When AlCo<sub>6</sub>Mn<sub>5</sub> (Cmmm, no. 65) is calculated with PBEsol, the net magnetic moment is 1.67 μB/atom.

We ran PBEsol on Co<sub>4</sub>GaNi<sub>3</sub> (P4/mmm, no. 123) and found that its net magnetic moment is 0.95 μB/atom.

When F<sub>6</sub>HgRh (R-3, no. 148) is calculated with HSE06, the net magnetic moment is 0.12 μB/atom.

We ran HSE06 on LiLa2FeO6 (R-3) (-3% biaxial strain in the (11-20) plane) (remark: not the ground state) and found that its net magnetic moment is 0.30 μB/atom.